According to r2SCAN with HSE06 band edges, Ir(Ta) in B-ditantalum pentoxide (#15) (optimal growth conditions for doping, Ir at -0.66 eV and Ta at -8.07 eV on a chemical-potential scale where the pure elements are 0) (remark: not checked against measurements) has a formation energy with Fermi level at valence band top (charge +4) of -2.33 eV, a formation energy with Fermi level at valence band top (charge +3) of -1.91 eV, a formation energy with Fermi level at valence band top (charge +2) of -1.18 eV, a formation energy with Fermi level at valence band top (charge +1) of -0.18 eV, a formation energy with Fermi level at valence band top (charge 0) of 1.65 eV and a formation energy with Fermi level at valence band top (charge -1) of 3.98 eV. According to rev-vdW-DF2//r2SCAN+rVV10, the reaction AlI2* + F* + SiI4(g) → AlI3* + SiFI3(g) at a top Al atom (originally bonded to 5 F) on AlF3 in the amorphous phase (lateral cell area of 1.39 nm²) (remark: not checked against measurements; a state may be metastable; one site of one small amorphous model) has a reaction energy of the ligand's uptake of 0.88 eV. At the transition-state theory with Eckart tunneling on ωB97M-V//ωB97X-D3(BJ) level, gas-phase abstraction from AlF3 by SiCl3 to form AlF2 and SiCl3F (remark: a lower saddle may exist) shows a log10 of the rate constant in cm³ molecule⁻¹ s⁻¹ (100 °C, high-pressure limit) of -17.9, a log10 of the rate constant in cm³ molecule⁻¹ s⁻¹ (200 °C, high-pressure limit) of -17.2, a log10 of the rate constant in cm³ molecule⁻¹ s⁻¹ (300 °C, high-pressure limit) of -16.7 and a log10 of the rate constant in cm³ molecule⁻¹ s⁻¹ (400 °C, high-pressure limit) of -16.3. According to HSE06 (partly with r2SCAN force constants) + T-matrix and Boltzmann transport, Sb(Mg) in magnesium monoxide (MgO) (+3 charge state, excluding phonon scattering by free carriers) (remark: the same calculation in r2SCAN missed its lab check on dopants that give free carriers; the defect's scattering is probably a little low) has a lattice thermal conductivity at 300 K (1e17 defects/cm³) of 54.8 W/(m K), a lattice thermal conductivity at 300 K (1e18 defects/cm³) of 54.5 W/(m K), a lattice thermal conductivity at 300 K (1e19 defects/cm³) of 51.7 W/(m K), a lattice thermal conductivity at 300 K (1e20 defects/cm³) of 36.9 W/(m K) and a lattice thermal conductivity at 300 K (1e21 defects/cm³) of 14.9 W/(m K). According to optB88-vdW//rev-vdW-DF2, Ti(NH3)I3* → TiI3* + NH3* on N/Ti-terminated TiN(100) (remark: the same calculation in rev-vdW-DF2 missed its lab check; the saddle has no imaginary mode on a rigid slab) has an activation barrier from the adsorbed reactant of 0.41 eV. According to PBE0-D3(BJ)/SMD//B3LYP-D4, the aqueous-phase Si-H cleavage reaction between HF and the Si(GeH3)F2-H cluster representing SiGe (3 additional explicit water molecules, 1 M etchant, associative mechanism) (remark: this method missed its lab check; in ωB97M-V/SMD it lies below a neighboring minimum, so is no barrier from that side) has a Gibbs energy of the first transition state relative to the separated reactants (Si-F forms and H transfer, 25 °C) of 27.2 kJ/mol. According to HSE06 ΔSCF on r2SCAN+rVV10 geometries, a C atom (in C10H24MoN3; bonded to N and 3 C; one of 2 alike) of the adsorbed product of the step O-H* + Mo(NtBu)2(NMe2)2 → O-Mo(NtBu)2(NMe2)* + HNMe2 on hydroxylated α-Al2O3(0001), with 15.3 bridging OH per nm² (coverage 0.73 per nm²) (remark: not checked against measurements; the product may have lower forms) has a core-level C 1s binding-energy shift (relative to C bonded to N and 3 C in gaseous Mo(NtBu)2(NMe2)2) of -0.48 eV. According to DFT (r2SCAN), a vacancy of Si next to interstitial O in diamond cubic Si (Fd-3m) (in its lowest form at each charge) has a relaxation volume (charge 0) of -13.3 Å³, a slope of the formation energy with tensile biaxial strain in the (001) plane (charge 0, minimum over orientations) of 1 meV/%, a slope of the formation energy with tensile biaxial strain in the (001) plane (charge 0, maximum over orientations) of 302 meV/%, a slope of the formation energy with tensile strain under uniaxial stress along [110] (charge 0, minimum over orientations) of 1 meV/% and a slope of the formation energy with tensile strain under uniaxial stress along [110] (charge 0, maximum over orientations) of 146 meV/%. According to DFT (r2SCAN), the Σ3 (22-1)/(001)[1-10] asymmetric tilt grain boundary in rock-salt TiC has a shortest C-C distance of 1.39 Å, a shortest C-Ti distance of 2.02 Å and a shortest Ti-Ti distance of 2.89 Å. At the RPBE//rev-vdW-DF2 level, the reaction MoCl5* + H* → MoCl4* + HCl* on Mo/N-terminated β-Mo2N(001) (remark: this method puts whole depositions too far uphill) shows a reaction energy (each species adsorbed separately) of 1.04 eV. According to harmonic transition-state theory on rev-vdW-DF2, the reaction NiCp(NO)* + H* → Ni(NO)* + CpH* on Al/Ni-terminated NiAl(110) (remark: this method missed its lab check on barriers; the saddle is only one stage's, and another may be higher; DFT didn't follow the whole path) has a log10 of the forward rate constant in s⁻¹ (200 °C, per site at unit coverages) of -8.3, a log10 of the forward rate constant in s⁻¹ (300 °C, per site at unit coverages) of -4.4, a log10 of the forward rate constant in s⁻¹ (400 °C, per site at unit coverages) of -1.6 and a log10 of the backward rate constant in s⁻¹ (300 °C, per site at unit coverages) of 7.9. According to r2SCAN+rVV10, Sc-doped layered hexagonal AlN (37.5% of cation sites, layers held flat) (stress-free, Al30Sc18N48 SQS supercell, one configuration) has an effective coordination number of Al of 4.6, a mean bond length of Al of 1.983 Å, an effective coordination number of Sc of 4.8, a mean bond length of Sc of 2.110 Å, an effective coordination number of N of 4.6 and a mean bond length of N of 2.023 Å. According to r2SCAN ΔSCF, an O atom (bonded to 5 Hf at 2.24 to 2.70 Å; 4.3 Å into the amorphous HfO2 from the electrode's outer plane) in a stack of TaN(001)–amorphous HfO2–TaN(001) junction (remark: atoms' shifts narrowly missed their lab check; one small model of the interface; the oxide's binding energies are probably too high) has a core-level O 1s binding energy (from the Fermi level, calibrated to one measured line) of 531.41 eV. At the HSE06 ΔSCF on r2SCAN+rVV10 geometries level, a Si atom (in C6H15O3Si; bonded to 3 O, and to O of the surface) of the adsorbed product of the step O-H* + Si(OEt)4 → O-Si(OEt)3* + EtOH on a-SiO2 (4.1 OH/nm²) (adsorbate coverage of 0.69 per nm²) (remark: not checked against measurements; one small patch, and a learned potential made the glass; the surface is metastable, as it has a lower form; the product may have lower forms) shows a core-level Si 2p3/2 binding-energy shift (relative to Si bonded to 4 O in gaseous Si(OEt)4) of 0.56 eV. At the r2SCAN+rVV10 level, substitutional defect Te_S in an unsupported 1T-HfS2 sheet one monolayer thick (remark: depends on the cell's size; one charge is never the lowest in HSE06 (negative U); such values missed their lab check) shows a transition level above valence band (+1/0) of -0.04 eV, a transition level below conduction band (+1/0) of 1.66 eV and a transition level relative to the vacuum level (+1/0) of -6.74 eV. At the hybrid DFT (HSE06) level, Pd2Sb2Sr (#129) (r²SCAN geometry) shows a mean Fermi velocity of 7.12 ×10⁵ m/s.